Calculated properties

Task: estimate the HISS result for Si on Ga's site next to a vacancy of O in InGaZnO4 [P2/m] (with its cations ordered, on the O site with 2 Ga + 2 Zn neighbours at a mean 1.99 Å, net spin 1 μB at charge +2 and 0 μB at charge +1, in a metastable form at charge +2) (remark: one charge is never the lowest (negative U); the pair isn't bound at some charges).
Answer: offset ΔQ of the potential energy curve minima for charge states +2 and +1 5.26 amu^½ Å and largest atomic displacement between the +2 and +1 charge states 0.33 Å